Calculated properties

According to r2SCAN+D3, monoclinic Ni3Ta has a spin moment per Ni atom of 0.00 Bohr magnetons.

According to revPBE+D3, heazlewoodite (Ni3S2) (remark: D3 may have made this false) has a spin moment per Ni atom of 0.00 Bohr magnetons.

According to DFT (PBE), C16 NiZr2 has a spin moment per Ni atom of 0.00 Bohr magnetons.

According to DFT (PBE), dwornikite (NiSO4·H2O) has a spin moment per Ni atom of 1.60 Bohr magnetons.